Computed values

## silicon alloyed with 35% germanium and grown at 700 °C with 10^20 gallium atoms per cubic centimeter
HSE (25% exact exchange in Si, 33% in Ge) defect energies with mass action results
remark: in holes, at the solubility limit
log10 of the doping limit per cm³: 19.66

## WB2P4 (P63mc)
r2SCAN meta-GGA results
shear modulus: 135 GPa
Young's modulus: 318 GPa

## PbCe2N2 (I4/mmm, No. 139), (1 0 5) surface plane
r2SCAN meta-GGA results
surface energy: 0.79 J/m²

## Mg3Pd2Au (Cmmm, No. 65), (0 1 0) surface plane
learned potential, on a structure that it relaxed and DFT didn't results
adsorption energy of C by a learned potential, which relaxed the structure: 3.60 eV
adsorption energy of CH3 by a learned potential, which relaxed the structure: 0.78 eV
adsorption energy of C less that of CH3 by a learned potential, which relaxed the structure: 2.82 eV